DFT results

crystal & symmetry & method & remark & result \\
\hline
orthorhombic Ba2F5 & Ibam, #72 & DFT (r2SCAN) & - & Ba 5d PDOS at EF (states/eV/Ba atom) 0.003; F 2p PDOS at EF (states/eV/F atom) 0.18 \\
Ca2Pt7AlP3 & I-4m2 & DFT (r2SCAN) & metallic, and in good metals electrons carry most of the heat & bulk/shear modulus ratio 2.95; compressional wave velocity 4.50 km s⁻¹; transverse sound velocity 2.17 km s⁻¹; average sound velocity 2.44 km s⁻¹; Debye temperature 285 K; minimum lattice contribution to the thermal conductivity 0.75 W/(m K) \\
monoclinic MgHTe & C2/m, #12 & hybrid DFT (HSE06) & - & theoretical band gap 3.58 eV \\
tetragonal CoFeAlS4 & P4122, #91 & DFT (r2SCAN) & - & bandgap pressure coefficient αP -9.0 meV/GPa; theoretical band gap volume deformation potential 0.90 eV; theoretical dE_g^dir/d ln V 0.85 eV; logarithmic volume derivative of the magnetic moment 0.28; modulus of hydrostatic compression 99.9 GPa \\
Tl3ErTm2Te6 & C2/m & r2SCAN+rVV10 shifted to the HSE06 gap & 4f levels left out & theoretical excess of the optical onset over the energy gap 1.48 eV; energy at which direct absorption first reaches 10 per micrometre 2.94 eV; α_direct at λ = 589 nm 0.028 per μm; ideal solar cell efficiency η (thickness L = 0.5 μm, direct absorption) 4.4 % \\
monoclinic RbCoInF6 & C2/c, #15 & hybrid DFT (HSE06) & - & theoretical smallest direct band-gap energy Eg,dir 3.62 eV \\
Zr2CrZn & P4/mmm & DFT (r2SCAN) & - & ωp 3.37 eV; root mean square (RMS) electron velocity on the Fermi surface 3.59 ×10⁵ m/s; ρλ 16.7 ×10⁻¹⁶ Ω m²; plasma frequency along the direction where it is lowest 2.49 eV; ħω_p (max) 3.73 eV; resistivity–mean free path product along the best axis 13.8 ×10⁻¹⁶ Ω m² \\
monoclinic CaY2PtO6 & P21/c, #14 & DFT (r2SCAN) & - & C11 243 GPa; C12 131 GPa; C13 99.6 GPa; C22 276 GPa; C23 114 GPa; C33 189 GPa \\